Q: What does DFT-r2SCAN give for the 18 In atoms in amorphous In-Ga-Zn oxide (In:Ga:Zn = 1:1:2) (defect-free, quenched sample 6) (remark: not checked against measurements; a learned potential made the glass)?
A: The mean initial-state 1s binding energy of the 8 In atoms bound to 5 O minus that of all In atoms is 0.08 eV and the mean initial-state 1s binding energy of the 10 In atoms bound to 6 O minus that of all In atoms is -0.07 eV.